Crystal; System; Functional; Remark; Quadrupole coupling C_Q of ⁶⁷Zn [MHz]
InGaZnO4 in the amorphous phase; "Zn atom (bonded to 4 O; 3.48 Å from the defect) at interstitial H (charge -1; as H on metal; nearest metals Ga at 1.8 Å, In at 2.0 Å, Ga at 2.9 Å, In at 2.9 Å and In at 3.0 Å)"; LAK on r2SCAN geometries; "such values missed their lab check; a learned potential made the glass; usually not the lowest form at this charge"; -25.8